DFT results

crystal & symmetry & case & method & room-temperature width of the acceptor's emission band [eV] & defect's Huang-Rhys factor \\
\hline
tetragonal SiOS₃ & #82 & N_O & the study of a defect (r2SCAN+rVV10, along one configuration coordinate) & 0.37 & 4.8 \\